Pd$_{2}$CoFe [Fm$\bar{3}$m, #225]
functional: r2SCAN meta-GGA
DOS within ~0.2 eV of E$_{F}$: 1.675 states/eV per atom
Fermi velocity averaged over the Fermi surface: 1.975 10⁵ m/s
spin polarisation in the vicinity of the Fermi level: -89.44 %
largest single-site spin moment (m$_{max}$): 3.347 Bohr magnetons

MoTaSe$_{4}$ [P$\bar{6}$m2, #187]
functional: DFT-LDA
DOS within ~0.2 eV of E$_{F}$: 0.449 states/eV per atom